Computed values

| crystal | system | theory | remark | gain in integrated IR intensity per cell, taken as that of one line of matching height [km/mol] |
|---|---|---|---|---|
| bare (111)-oriented Ir | gain peak (mostly the rock of CH3 bonded to N; the higher in wavenumber of 2 such) in the infrared difference spectrum (after less before, reacting groups only, field normal to the surface, 20 cm-1 line width) of the step Ti(NMe2)4 → Ti(NMe2)3* + NMe2*, 1.0 nm² per periodic cell | r2SCAN+rVV10 | not checked against measurements; the product may have lower forms | 7.3 |
| OH-terminated Si(111) (one OH per surface Si atom) | gain peak (mostly the O-H stretch of OH bonded to Hf and Si; the lower in wavenumber of 2 such) in the infrared difference spectrum (after less before, reacting groups only, field normal to the surface, 20 cm-1 line width) of the step O-H* + HfCl4 → O-HfCl3* + HCl, 1.2 nm² per periodic cell | r2SCAN+rVV10 | not checked against measurements; an idealized termination; the product may have lower forms | 18 |
| hydroxylated α-cristobalite SiO₂(101) (single silanols, 4.9 OH/nm²) | gain peak (mostly the O-H stretch of hydrogen-bonded OH bonded to Si) in the infrared difference spectrum (after less before, reacting groups only, field normal to the surface, 20 cm-1 line width) of the step Hf-O-H* + TiCl4 → Hf-O-TiCl3* + HCl (earlier: HfCl4 binds at O-H and loses Cl as HCl, then H2O replaces the grafted group's Cl with OH, releasing HCl (three times)), 1.6 nm² per periodic cell | r2SCAN+rVV10 | not checked against measurements; the product may have lower forms | 140 |
| AlN(10-10) slab with a single H adsorbed on every top-layer N and a single NH₂ on every top-layer Al | gain peak (mostly the antisymmetric N-H stretch of NH2 bonded to Hf) in the infrared difference spectrum (after less before, reacting groups only, field normal to the surface, 20 cm-1 line width) of the step N-H* + N-Hf(NH2)3* → (N)2Hf(NH2)2* + NH3 (earlier: HfCl4 binds at N-H and loses Cl as HCl, then NH3 replaces the grafted group's Cl with NH2, releasing HCl (three times)), 0.9 nm² per periodic cell | r2SCAN+rVV10 | not checked against measurements; the product may have lower forms | 4.7 |
| hydroxylated bixbyite-type Y₂O₃(111) (3.1 bridging OH nm⁻²) | gain peak (mostly the umbrella of CH3 bonded to Si; the lower in wavenumber of 2 such) in the infrared difference spectrum (after less before, reacting groups only, field normal to the surface, 20 cm-1 line width) of the step O-H* + SiMe3(NMe2) → O-SiMe3* + HNMe2, 1.9 nm² per periodic cell | r2SCAN+rVV10 | not checked against measurements; the product may have lower forms | 13 |